When TiSn3S3Se5 [P3m1, no. 156] (biaxially strained by +1% in the (0001) plane) is calculated with vdW-DF-cx, the calculated smallest direct gap is 0.333 eV.
We ran GW (G0W0 from PBE) on Li3SrGaTe4 [P-43m, no. 215] and found that its calculated smallest direct gap is 1.833 eV.
We ran HSE06 on Sn2SSe3 [Pm, no. 6] (ε = +2.4% along [001], all other strain components zero) (remark: doubtful: the k-points may have missed a band edge, or a crossing of bands) and found that its calculated smallest direct gap is 1.540 eV.
We ran HSE06@PBE on high-temperature clinoenstatite (magnesium metasilicate) [C2/c, no. 15] (+1.5% (001) biaxial strain, out-of-plane dimension fixed) and found that its calculated smallest direct gap is 6.356 eV. Experimentally, unstrained MgSiO3 (enstatite, Pbca) has a band gap of 8.8 eV (300 K, normal-incidence specular reflectance).
When zinc-blende SiGe [F-43m] (+1.8% shear strain between [110] and [001]) is calculated with r²SCAN, the calculated smallest direct gap is 2.011 eV.
When chromium(VI) oxide (CrO3) [Ama2, no. 40] (+0.75% uniaxial deformation along [001]) is calculated with HSE06 (remark: doubtful: the step to a band edge, which was taken from another method's bands, may not hold here), the calculated smallest direct gap is 3.331 eV. In experiments on unstrained CrO3 (Ama2), the optical gap is 2.0 eV (crystalline).
We ran r²SCAN+SOC on Ge2BiSb3Te8 [Pm, no. 6] (remark: doubtful: the gap is so narrow that the bands may be crossed or inverted) and found that its calculated smallest direct gap is 0.143 eV.
When GaAl6As6Sb [R3m, no. 160] (biaxially strained by -0.5% in the (0001) plane) is calculated with PBEsol, the calculated smallest direct gap is 0.179 eV.